{"formula": "gas-phase dissociation Hf(NMe2)2(OMe)⁻ → Hf(NMe2)(OMe) + NMe2⁻", "xc": "ωB97M-V//ωB97X-D3(BJ)", "remark": "not checked against measurements", "energy of dissociation at 0 K [eV]": 3.36}
{"formula": "AlCl₃/Si₀.₅Ge₀.₅(100) adsorption system, clean p(2×2) substrate with buckled dimers", "case": "coverage 0.82 × 10¹⁴ cm⁻², molecular state", "xc": "ωB97M-V//r2SCAN+rVV10", "remark": "the same calculation in r2SCAN+rVV10 missed its lab check; one random arrangement of the alloy; counts from the monomer, though the vapour can be largely dimers", "adsorption energy, negative when adsorption is favourable [eV]": -2.17}
{"formula": "bare Ru(0001)", "case": "reaction MoCl5 → MoCl4* + Cl* at a full inhibitor layer of butanethiol (bound by BuSH → C4H9S* + ½ H2; 5.7 per nm²), 1.57 nm² cell, gas at 10 Pa", "xc": "transition-state theory on optB88-vdW//r2SCAN+rVV10", "remark": "not checked against measurements; each molecule is taken to wait as the bound ion; from a constrained structure, not a true saddle; its electronic state is in doubt; the inhibitors move aside, over an unknown barrier; the top may be a constrained point on the way into the layer; with estimated vibrations", "base-10 logarithm of the reverse rate coefficient in s⁻¹ at 400 °C": -4.0, "log10 of the reactive sticking coefficient at 400 °C": -14.1}
{"formula": "PSG with a 1:8 P:Si atomic ratio (modeled as Si₃₂P₄O₇₄)", "case": "reaction Si-O + H2 → Si-H + H-O of one molecule with one Si-O bond, for cleavage of one 1.63 Å bond selected for a low transition-state energy, where the attacked Si has 4 O neighbors and the departing O has 2 Si neighbors, with an Si–O–Si angle of 127°", "xc": "PBE0-D3(BJ) on r2SCAN+rVV10 geometries", "remark": "not checked against measurements; the glass is a bond-switching model", "E(pre-reaction complex) − E(empty glass) − E(free molecule) [eV]": -0.13}
{"formula": "Ir", "sg": "Fm-3m", "case": "free-standing 0.77 nm thick (100) film, 4 atomic layers, with 6.7 N atoms/nm² adsorbed in an ordered layer on the top face, 300 K, current along [011]", "xc": "RPBE on rescaled r2SCAN geometries", "remark": "not checked against measurements", "ballistic conductance per unit width at E − EF = -0.2 eV [G₀/nm]": 13.6, "ballistic conductance per unit width at E − EF = -0.1 eV [G₀/nm]": 13.5, "ballistic conductance per unit width at E − EF = +0.1 eV [G₀/nm]": 12.0, "ballistic conductance per unit width at E − EF = +0.2 eV [G₀/nm]": 13.6}
{"formula": "β-Si3N4(0001) with 6.0 OH and 6.0 NH per nm²", "case": "etch step (*N)2(*NH)Si(OH) + HF(g) → (*N)2SiF(OH)···*NH2 (HF adding across the Si-N back bond (to *NH)), 1.50 nm² cell", "xc": "transition-state theory on r2SCAN+rVV10", "remark": "this method missed its lab check on barriers; the surface is metastable, as it has a lower form", "log10(r/s⁻¹) for barrier crossing per vacant site from the gas at 1 Torr and 25 °C": -7.3, "log10(r/s⁻¹) for barrier crossing per vacant site from the gas at 1 Torr and 250 °C": -3.2, "log10(r/s⁻¹) for barrier crossing per vacant site from the gas at 1 Torr and 600 °C": -1.0, "log10 of the elementary-step rate constant in s⁻¹ from the adsorbed state at T = 25 °C": -6.5, "log10 of the elementary-step rate constant in s⁻¹ from the adsorbed state at T = 250 °C": 1.5, "log10 of the elementary-step rate constant in s⁻¹ from the adsorbed state at T = 600 °C": 5.8}
{"formula": "amorphous In-Ga-Zn oxide (In:Ga:Zn = 1:3:6)", "case": "Zn atom (bonded to 4 O; 2.66 Å from the defect) at interstitial H (charge -1; as a hydroxyl; nearest metals Zn at 2.4 Å, Zn at 2.4 Å, Zn at 2.6 Å, Zn at 2.7 Å and In at 2.7 Å)", "xc": "r2SCAN", "remark": "such values missed their lab check; a learned potential made the glass; it may ionize in a larger cell; metals trap two of the electrons, and in HSE06 such forms are almost never as stable as charge +1", "C_Q(⁶⁷Zn) [MHz]": 19.1, "quadrupolar asymmetry": 0.59}
{"formula": "pristine NiAl (110) facet", "case": "C atom (bonded to 3 H and N; one of 2 alike) of intact adsorbed HNMe2, at a coverage of 1.08/nm²", "xc": "r2SCAN ΔSCF on r2SCAN+rVV10 geometries", "remark": "its lab check passed, but had no case like this; the hole is probably overscreened in this small cell", "C 1s core-level binding energy (CLBE, Fermi-level reference, aligned to one measured peak) [eV]": 286.08}
{"formula": "step MoO₂F₂* + H* → MoO₂F* + HF* on Mo(110) with a preadsorbed H coverage of 10.7 nm⁻²", "case": "slab cell with a surface area of 1.12 nm²", "xc": "optB88-vdW//rev-vdW-DF2", "remark": "the same calculation in rev-vdW-DF2 missed its lab check on clean surfaces' barriers; the barrier may be too high, as the path starts above the reactants' lowest state; only an estimate, as no saddle converged; the clean surface's value is doubtful", "transition-state energy relative to that on the clean surface, both referenced to the gas phase [eV]": 0.60}
{"formula": "the aqueous cleavage of the Si-Si bond of Si(OH)3-SiH3 (a cluster model of silicon) by HF", "case": "no further explicit waters, etchant at 1 mol/L, an alternative to the lowest path found, dissociative path", "xc": "r2SCAN-D4/SMD//B3LYP-D4", "remark": "this method missed its lab check", "Gibbs energy of activation at 25 °C taken as the largest increase from the reactants or any preceding minimum [kJ mol⁻¹]": 154.5}
{"formula": "Au", "sg": "Fm-3m", "case": "in tension along [110], other stresses relaxed", "xc": "r2SCAN", "transverse strain along [001] at 7.5% tensile strain [%]": -6.0}
{"formula": "tetragonal (P42/nmc) ZrO2 with Y on 6.25% of the cation sites and Ta on 6.25% of the cation sites", "case": "clamped to the polar phase's (001) plane at 0% biaxial strain, in its own lowest orientation, one quasi-random Zr28Y2Ta2O64 cell", "xc": "LDA", "remark": "not checked against measurements", "smallest pseudocubic lattice constant [Å]": 5.024, "intermediate edge length of the pseudocubic cell [Å]": 5.029, "largest pseudocubic lattice parameter [Å]": 5.216}
{"formula": "(0001)-oriented crystalline SiO₂ (α-quartz) with 9.7 geminal surface hydroxyls per nm²", "case": "C atom (bonded to 3 H and Al; one of 2 alike) of intact adsorbed AlMe2(OiPr), at a coverage of 0.70/nm²", "xc": "r2SCAN ΔSCF on r2SCAN+rVV10 geometries", "remark": "its lab check passed, but had no case like this", "binding energy Eb of the carbon 1s level with respect to the vacuum level of the surface without adsorbates (calibrated to one measured line) [eV]": 288.56}
{"formula": "isolated Sc⁰–Ni⁰ atom pair", "case": "lowest-energy state found, separate α and β spatial orbitals", "xc": "scalar-relativistic r2SCAN", "net number of unpaired electrons at 1.8 Å": 1}
{"formula": "gas-phase dissociative ionization e⁻ + SiMe3(OH) → SiMe3 + OH⁺ + 2 e⁻", "xc": "PBE0-D3(BJ)//ωB97X-D3(BJ)", "remark": "not checked against measurements", "thermodynamic energy threshold E_thr at 0 K [eV]": 18.30}
{"formula": "amorphous mixed oxide of indium, gallium and zinc in the atomic proportions 5:1:6", "case": "O atom (bonded to 1 In, 1 Ga and 2 Zn; 3.86 Å from the defect) at an O vacancy (charge +2; the missing O was bonded to 2 In and 2 Zn; nearest metals In at 2.2 Å, Zn at 2.2 Å, Zn at 2.2 Å, In at 2.3 Å and Zn at 3.6 Å)", "xc": "LAK on r2SCAN geometries", "remark": "such values missed their lab check; a learned potential made the glass; includes a lasting rearrangement of the glass", "oxygen-17 quadrupolar coupling C_Q [MHz]": 2.94}
{"formula": "Si(100)-(2×1), with one OH and one H on each dimer, and every OH on the same side of the row", "case": "etch step (*Si)2(*SiH)Si(OH) + H2O(g) → (*Si)2Si(OH)2 + *SiH2 (H2O breaking the Si-Si dimer bond), 1.18 nm² cell", "xc": "rev-vdW-DF2//r2SCAN+rVV10", "remark": "r2SCAN+rVV10 missed its lab check on barriers", "forward activation barrier starting from the adsorbed reactant [eV]": 1.42, "transition-state energy vs. reactants at infinite separation [eV]": 0.80, "Ea,rev [eV]": 1.69}
{"formula": "a-InGaZnO₄ at a low density of 5.24 g/cm³", "case": "O atom (bonded to 2 In and 1 Zn; 3.95 Å from the defect) at interstitial H (charge +1; as a hydroxyl; nearest metals Zn at 2.4 Å, Zn at 2.5 Å, In at 2.7 Å, Ga at 3.5 Å and In at 3.6 Å)", "xc": "r2SCAN", "remark": "such values missed their lab check; a learned potential made the glass", "oxygen-17 quadrupolar coupling C_Q [MHz]": 3.77, "quadrupolar asymmetry": 0.42}
{"formula": "gas-phase reaction GeH3(tBu) → GeH2 + isobutane", "xc": "transition-state theory on r2SCAN-D4//PBE0-D3(BJ)", "remark": "not checked against measurements", "log10 of the HPL rate constant k∞ in s⁻¹ at 200 °C": -10.7, "log10 of the HPL rate constant k∞ in s⁻¹ at 300 °C": -6.4, "log10 of the HPL rate constant k∞ in s⁻¹ at 400 °C": -3.3}
{"formula": "C", "sg": "Fd-3m", "case": "Gd on C's site, charge -1", "xc": "HSE06 (partly with r2SCAN force constants) + T-matrix", "remark": "not checked against measurements; from a small supercell, whose images affect the defect strongly", "frequency of resonant phonon scattering [THz]": 3.2}
{"formula": "entrance complex for the Al(CH₃)₂ + OH abstraction channel of the gas-phase O + AlH(CH₃)₂ reaction", "case": "triplet electronic state", "xc": "r2SCAN-D4//ωB97X-D3(BJ)", "remark": "not checked against measurements", "ΔH(298 K) relative to separated reactants [kJ mol⁻¹]": -196.0}
{"formula": "bare Pd(111)", "case": "etch step HF(g) → F (on 3 Pd) + H (on 3 Pd) (HF breaking its H-F bond), 1.05 nm² cell", "xc": "r2SCAN+rVV10", "remark": "not checked against measurements; r2SCAN+rVV10's magnetism here may be an artefact", "forward activation barrier starting from the adsorbed reactant [eV]": 0.82, "transition-state energy vs. reactants at infinite separation [eV]": 0.55, "Ea,rev [eV]": 0.88, "overall energy barrier (largest energy rise from any state to any later state) [eV]": 0.82}
{"formula": "removal of AsH₃ from gaseous InH₃(AsH₃) to leave InH₃", "xc": "B2GP-PLYP-D3(BJ)//ωB97X-D3(BJ)", "remark": "not checked against measurements", "energy required to break the bond at T = 0 K [eV]": 0.39}
{"formula": "amorphous Ga-Zn oxide (Ga:Zn = 1:5)", "case": "Zn atom (bonded to 4 O at 1.91 to 2.01 Å), defect-free, quenched sample 2", "xc": "r2SCAN with semicore states", "remark": "such values missed their lab check; a learned potential made the glass", "C_Q(⁶⁷Zn) [MHz]": 14.2}
{"formula": "clean GaAs(110)", "case": "reaction Ga(CH3)3(g) → Ga(CH3)2* + CH3* (dissociative adsorption; Ga(CH3)2 goes to the As atom and CH3 to the Ga atom) at two bonded surface atoms (bare Ga and bare As), 1.35 nm² cell", "xc": "r2SCAN+rVV10", "remark": "this method missed its lab check on barriers; a lower path may exist; no saddle was found", "activation barrier relative to the start of the reaction pathway [eV]": 0.00}
{"formula": "polar orthorhombic (Pca21) Hf0.5Zr0.5O2 with Tb on 12.5% of the cation sites and compensating vacancies on 3.12% of the O sites", "case": "stress-free, one quasi-random Hf14Zr14Tb4O62 cell", "xc": "r2SCAN+rVV10", "Born effective charge Z* of Tb (average) [e]": 3.99, "Born effective charge Z* of Hf (average) [e]": 5.17, "Born effective charge Z* of Zr (average) [e]": 5.28, "Born effective charge Z* of O (average) [e]": -2.62}
{"formula": "bare W(110)", "case": "reaction [C4H3N]H* + Hf(NMe2)4 → [C4H3N]Hf(NMe2)3* + HNMe2 (Hf(NMe2)4 = tetrakis(dimethylamido)hafnium) at a full inhibitor layer of pyrrole (bound by pyrrole → C4H4N* + ½ H2; 4.7 per nm²), 1.48 nm² cell, gas at 10 Pa", "xc": "transition-state theory on rev-vdW-DF2//r2SCAN+rVV10", "remark": "not checked against measurements; an unconfirmed saddle; with estimated vibrations", "Arrhenius activation energy at 250 °C, relative to the adsorbed state [eV]": 1.09, "base-10 logarithm of the unimolecular rate constant from the adsorbed state in s⁻¹ at 250 °C": -2.0, "base-10 logarithm of the reverse rate coefficient in s⁻¹ at 250 °C": 7.5, "log10 of the reactive sticking coefficient at 250 °C": -13.4}
{"formula": "Ge dangling bond back-bonded to three Ge atoms near the nitrided GeO₂/Ge(001) interface", "case": "distance from interface 1 into the Ge: 0.9 Å", "xc": "HSE06", "remark": "one site in one model; one charge is only metastable; this method failed its lab check on Si and SiC", "trap energy ET − EV for the +1/0 transition, referenced to the Ge valence band [eV]": -0.44, "distance of the (+1/0) trap level below EC of Ge [eV]": 1.10, "Fermi level above the amorphous GeO₂ VBM at which charge states +1 and 0 have equal formation energy [eV]": 3.07, "depth of the (+1/0) defect level below the conduction band edge of amorphous GeO₂ [eV]": 2.12}
{"formula": "the reaction CH2NH* → CHNH* + H* on Ni/Si-terminated NiSi(111)", "xc": "harmonic transition-state theory on rev-vdW-DF2", "remark": "this method missed its lab check on barriers", "base-10 logarithm of the forward reaction rate constant in s⁻¹ at 200 °C": 5.8, "base-10 logarithm of the forward reaction rate constant in s⁻¹ at 300 °C": 7.1, "base-10 logarithm of the forward reaction rate constant in s⁻¹ at 400 °C": 8.0, "log₁₀(k_−1/s⁻¹), reverse step, per site with θ = 1 for each reacting adsorbate, T = 300 °C": 7.2, "log10 of the reaction probability per gas-surface collision at 300 °C": 0.0}
{"formula": "amorphous mixed oxide of indium, gallium and zinc in the atomic proportions 4:1:1", "case": "O atom (bonded to 3 In and 1 Ga; 3.58 Å from the defect) at an O vacancy (charge 0; the missing O was bonded to 4 In; nearest metals In at 1.6 Å, In at 2.0 Å, In at 2.2 Å, In at 2.6 Å and Ga at 3.7 Å)", "xc": "LAK on r2SCAN geometries", "remark": "such values missed their lab check; a learned potential made the glass; it may ionize in a larger cell", "oxygen-17 quadrupolar coupling C_Q [MHz]": 2.69}
{"formula": "gaseous Nb(NtBu)Cl3⁺", "case": "doublet, cation of: (tert-butylimido)trichloroniobium", "xc": "ωB97X-D3(BJ)", "zero-point vibrational energy [eV]": 3.540}
{"formula": "[MoOF₃(OH)₂]2− in water", "case": "octahedral structure, 2S + 1 = 2", "xc": "ωB97M-V/SMD//B3LYP-D4 with no outer waters", "energy of the highest occupied molecular orbital [eV]": -8.168, "lowest unoccupied molecular orbital (LUMO) energy (state may be diffuse) [eV]": 0.928, "continuum solvation energy [kJ mol⁻¹]": -890.2, "electric dipole moment with respect to the center of mass [D]": 4.42}